Computed values

We ran r2SCAN+rVV10 shifted to the HSE06 gap on GaPuCl5 (space group C2/c) and found that its long-wavelength refractive index is 2.35, its electronic contribution to the dielectric constant is 5.52, its optical constant n at 589 nm is 1.81, its Δn(λ → ∞) is 0.995, its Δn(589 nm) is 1.472 and its direct optical absorption onset E_onset at 1 μm⁻¹ is 1.07 eV.
We ran r2SCAN shifted to the HSE06 gap on Sm2Ti2O5S2 (space group #139) and found that its long-wavelength refractive index is 2.39, its electronic contribution to the dielectric constant is 5.69, its optical constant n at 589 nm is 2.51, its Δn(λ → ∞) is 0.026, its Δn(589 nm) is 0.040 and its direct optical absorption onset E_onset at 1 μm⁻¹ is 2.80 eV.
We ran r2SCAN+rVV10 shifted to the HSE06 gap on AgZrBr6 (space group #12) and found that its long-wavelength refractive index is 2.75, its electronic contribution to the dielectric constant is 7.58, its optical constant n at 589 nm is 2.24, its Δn(λ → ∞) is 1.079, its Δn(589 nm) is 0.071 and its direct optical absorption onset E_onset at 1 μm⁻¹ is 1.01 eV.
We ran r2SCAN+rVV10 shifted to the HSE06 gap on CsKHfS3 (space group #15) and found that its long-wavelength refractive index is 2.07, its electronic contribution to the dielectric constant is 4.26, its optical constant n at 589 nm is 2.17, its Δn(λ → ∞) is 0.147, its Δn(589 nm) is 0.198 and its Vd is 13.
We ran r2SCAN shifted to the HSE06 gap on KAgRe2O8 (space group #12) and found that its long-wavelength refractive index is 1.92, its electronic contribution to the dielectric constant is 3.68, its optical constant n at 589 nm is 1.97, its Δn(λ → ∞) is 0.083, its Δn(589 nm) is 0.099 and its Vd is 26.
When EuAl2Br8 (space group #13) is calculated with r2SCAN+rVV10 shifted to the HSE06 gap, the long-wavelength refractive index is 1.73, the electronic contribution to the dielectric constant is 2.98, the optical constant n at 589 nm is 1.75, the Δn(λ → ∞) is 0.019, the Δn(589 nm) is 0.021 and the Vd is 41.
When Na2ScBr5 (space group #63) is calculated with r2SCAN+rVV10 shifted to the HSE06 gap, the long-wavelength refractive index is 1.77, the electronic contribution to the dielectric constant is 3.12, the optical constant n at 589 nm is 1.81, the Δn(λ → ∞) is 0.054, the Δn(589 nm) is 0.061 and the Vd is 22.
We ran r2SCAN+rVV10 shifted to the HSE06 gap on Cs2KAmBr6 (space group #225) and found that its long-wavelength refractive index is 1.65, its electronic contribution to the dielectric constant is 2.74, its optical constant n at 589 nm is 1.68, its Vd is 22, its direct optical absorption onset E_onset at 1 μm⁻¹ is 2.80 eV and its calculated absorption onset energy minus bandgap is 0.13 eV.
We ran r2SCAN+rVV10 shifted to the HSE06 gap on Cs2KTlO3 (space group #12) and found that its long-wavelength refractive index is 1.90, its electronic contribution to the dielectric constant is 3.61, its optical constant n at 589 nm is 1.98, its Δn(λ → ∞) is 0.095, its Δn(589 nm) is 0.116 and its Vd is 12.
When Na3WO4F (space group #62) is calculated with r2SCAN shifted to the HSE06 gap, the long-wavelength refractive index is 1.64, the electronic contribution to the dielectric constant is 2.68, the optical constant n at 589 nm is 1.66, the Δn(λ → ∞) is 0.003, the Δn(589 nm) is 0.003 and the Vd is 43.
When Rb4MnBr6 (space group #167) is calculated with r2SCAN+U+rVV10 shifted to the HSE06 gap, the long-wavelength refractive index is 1.70, the electronic contribution to the dielectric constant is 2.91, the optical constant n at 589 nm is 1.73, the Δn(λ → ∞) is 0.007, the Δn(589 nm) is 0.007 and the Vd is 34.
When Cs2CaPu3O12 (space group #2) is calculated with r2SCAN shifted to the HSE06 gap, the long-wavelength refractive index is 2.06, the electronic contribution to the dielectric constant is 4.26, the optical constant n at 589 nm is 2.21, the Δn(λ → ∞) is 0.130, the Δn(589 nm) is 0.303 and the direct optical absorption onset E_onset at 1 μm⁻¹ is 2.51 eV.
We ran r2SCAN+rVV10 shifted to the HSE06 gap on W2TeSe2S (space group P3m1) and found that its long-wavelength refractive index is 3.66, its electronic contribution to the dielectric constant is 13.4, its optical constant n at 589 nm is 4.28, its Δn(λ → ∞) is 0.788, its Δn(589 nm) is 1.087 and its direct optical absorption onset E_onset at 1 μm⁻¹ is 1.28 eV.
When Ba2CoTiO6 (space group #12) is calculated with r2SCAN+U shifted to the HSE06 gap, the long-wavelength refractive index is 2.34, the electronic contribution to the dielectric constant is 5.49, the optical constant n at 589 nm is 2.82, the Δn(λ → ∞) is 0.187, the Δn(589 nm) is 0.816 and the direct optical absorption onset E_onset at 1 μm⁻¹ is 2.08 eV.
When Eu2SeBr2 (space group #164) is calculated with r2SCAN+rVV10 shifted to the HSE06 gap, the long-wavelength refractive index is 2.19, the electronic contribution to the dielectric constant is 4.80, the optical constant n at 589 nm is 3.12, the Δn(λ → ∞) is 0.156, the Δn(589 nm) is 0.674 and the direct optical absorption onset E_onset at 1 μm⁻¹ is 2.07 eV.
When SrScOsO6 (space group #149) is calculated with r2SCAN shifted to the HSE06 gap, the long-wavelength refractive index is 2.75, the electronic contribution to the dielectric constant is 7.55, the optical constant n at 589 nm is 0.95, the Δn(λ → ∞) is 0.644, the Δn(589 nm) is 1.689 and the direct optical absorption onset E_onset at 1 μm⁻¹ is 1.40 eV.